Simulation summary

With r2SCAN meta-GGA, we obtain for tetragonal titanium indium antimonide (Ti5In2Sb) (space group I4/mcm, tetragonal) a density of 6.39 g/cm³, an energy above competing phases of 102 meV/atom, a cohesive energy of 4.10 eV/atom and a states at Fermi level of 0.56 per eV per atom.
Calculations on tetragonal BaAu2Sn2 intermetallic (space group P4/nmm, tetragonal) with r2SCAN+rVV10 yield a density of 9.89 g/cm³, an energy above competing phases of -41 meV/atom, a cohesive energy of 4.01 eV/atom and a states at Fermi level of 0.41 per eV per atom.